Q: What does DFT (r2SCAN) give for In2SeS (R-3m, no. 166)?
A: The net spin moment is 0.00 Bohr magnetons per atom.

Task: estimate the DFT (r2SCAN) result for CuTiSe2 (P3m1, no. 156).
Answer: formation energy from the elements -0.84 eV per atom

Task: estimate the DFT (r2SCAN) result for LaRhGeSi (Cmcm, no. 63).
Answer: crystal density 7.09 g cm⁻³, formation energy with respect to competing phases 82 meV per atom, E_coh per atom 5.40 eV per atom and density of states at the Fermi level 0.47 per eV per atom

Q: What does DFT (r2SCAN) give for TbCoN2 (P4/mmm, no. 123)?
A: The crystal density is 8.80 g cm⁻³, the formation energy with respect to competing phases is 132 meV per atom and the density of states at the Fermi level is 0.32 per eV per atom.

Task: estimate the DFT (r2SCAN) result for CaGaSi (P-6m2).
Answer: solar absorption efficiency of a flat surface 54 %, −ε_1/ε_2 at 532 nm 0.00, R(532 nm) 39 %, daylight transmittance at a film thickness of 10 nm 43 % and reflectivity difference ΔR between polarisations at λ = 532 nm 20 points

Task: estimate the r2SCAN+rVV10 result for Cs2LiPO4 (Cmc21, no. 36).
Answer: crystal density 4.44 g cm⁻³, formation energy with respect to competing phases -21 meV per atom and E_coh per atom 4.77 eV per atom

Q: What does DFT (r2SCAN) give for Sr3Ga2N4 (Pnna)?
A: The crystal density is 5.24 g cm⁻³, the formation energy with respect to competing phases is -9 meV per atom and the E_coh per atom is 4.15 eV per atom.
In experiments on it, the density is 5.204 g/cm³ (orthorhombic, X-ray density).

Q: What does r2SCAN+rVV10 give for RuBi4Br2 (C2/m)?
A: The formation energy from the elements is -0.33 eV per atom.